Computed values

Within transition-state theory on HSE06-D3(BJ)//r2SCAN+rVV10, the reaction O-H* + Ru(EtCp)2 → O-Ru(EtCp)* + EtCpH (Ru(EtCp)2 = bis(ethylcyclopentadienyl)ruthenium) at a full inhibitor layer of benzotriazole (bound by benzotriazole + OH* → C6H4N3* + H2O; 2.1 per nm²) on amorphous SiO2 with 4.1 OH per nm² (1.45 nm² cell, gas at 10 Pa) (remark: not checked against measurements; one patch of a glass that a learned potential made; the separated products may be too high; the slab has a lower form; with estimated vibrations) is found to have a log10 of the rate constant of desorption of the gaseous product in s⁻¹ (250 °C) of 11.1. The reaction F* + HfCl4 → Cl* + HfFCl3 at a full inhibitor layer of aniline (bound by aniline → aniline*; 3.3 per nm²) on a-HfO2 (F coverage: 6.7 nm⁻²) (1.19 nm² slab cell, gas phase at 10 Pa) was studied in transition-state theory on optB88-vdW//r2SCAN+rVV10 (remark: not checked against measurements; one patch of a glass that a learned potential made; the slab has a lower form; with estimated vibrations), where its log10 of the rate constant of desorption of the gaseous product in s⁻¹ (250 °C) equals 12.9.